Computed values

[HSE] Ga₄CO₄ (I4̄): calculated electronic band gap = 3.53 eV
[SevenNet-0 (machine-learned potential)] Cd2Fe3Si (R-3m): lowest ω_opt(Γ) (< 0 if imaginary) = 94.32 cm^-1
[r²SCAN] Bi₂Sc₂AlN₅ (R3m): DOS near EF (about ±0.2 eV) = 0.137 states/eV per atom
[SCAN0] RbK₃Na₄S₄ (I4mm), +3.6% shear strain between [100] and [001]: calculated direct band gap = 4.492 eV
[r²SCAN] InAl₅As₃P₃ (P3m1) (remark: without LO-TO splitting): highest Γ-point phonon frequency = 463 cm^-1
[r²SCAN] Zr₄Si₃GeTe₂Se₂ (Fmm2): Ge–neighbour distance averaged over the 8 closest atoms = 2.705 Å
[rVV10] ZrTiSnS₆ (P3m1): mean atomic volume = 22.1 Å^3/atom
[r²SCAN] Co₆CuRuAl₄ (I4mm) (remark: doubtful: it relaxed to a cell whose proportions differ from the given one's by over 8%): bulk modulus B0 = 157 GPa
[r²SCAN] Cs2NaSbBr6 (Fm-3m): mean atomic volume = 36.6 Å^3/atom
[GGA-PBEsol] Ti₂AgAl₈ (P4/mmm): elastic stiffness c33 = 125.2 GPa, elastic stiffness c44 = 63.09 GPa, Poisson's ratio (Voigt–Reuss–Hill average) = 0.272, polycrystalline P-wave velocity = 6.683 km s⁻¹, transverse elastic wave velocity in the polycrystal = 3.741 km s⁻¹, Debye temperature (elastic) = 488.9 K
[PET-OMat-S (machine-learned potential)] AgAl₄Si (P4/mmm): lowest ω_opt(Γ) (< 0 if imaginary) = 99.11 cm^-1
[SevenNet-0 (machine-learned potential)] HfZrMoZn (P4mm): lowest ω_opt(Γ) (< 0 if imaginary) = 93.56 cm^-1
[WC] MgZn₂O₃ (I4/mmm), +0.75% biaxial strain in the (001) plane: elastic strain energy = 0.941 meV/atom, average in-plane stress (tensile positive) = 2.146 GPa
[GGA-PBEsol] Ba₂AgO₂Cl (R3̄m): theoretical density = 4.954 g/cm3, mean nearest-neighbor separation = 2.393 Å, lattice parameter along the a axis = 4.210 Å, lattice parameter c = 29.49 Å, average nearest-neighbor distance at the 2-coordinate Ag site = 2.006 Å
[DFT-LDA] Cs₄OBrI (I4mm): calculated electronic band gap = 0.65 eV
[GGA-PBEsol] K₃RbCl₄F₄ (Amm2): polycrystalline P-wave velocity = 3.629 km s⁻¹, transverse elastic wave velocity in the polycrystal = 1.809 km s⁻¹, Debye temperature (elastic) = 214.6 K
[MACE-MPA-0 (machine-learned potential)] Ag₂Al₃ (P3̄m1): mean atomic volume = 18.4 Å^3/atom
[HISS] NaNiCl₃ (R3̄): calculated electronic band gap = 5.37 eV
[SevenNet-l3i5 (machine-learned potential)] MgZn₂Ga₂O₆ (R3m): ΔHf = -1.81 eV/atom
[HISS] LaHfRh₂ (P4/mmm): Debye temperature (elastic) = 205.5 K
[r²SCAN+rVV10] PbCd3Se3Te (Pmm2), +1.5% biaxial strain in the (010) plane: mean atomic volume = 32.8 Å^3/atom
[HISS] Ni3In2Ge (P6/mmm), on the lattice of Ni3In2Sn: net magnetic moment μ = 0.12 μB/atom
[HSE] Ti₃Pt₂Al (P4/mmm): ΔHf = -0.80 eV/atom
[Stillinger-Weber (force field)] Cd₄HgS₃Te₂ (R3m), +6.75% shear strain between [11-20] and [1-100] (remark: without LO-TO splitting): highest Γ-point phonon frequency = 356 cm^-1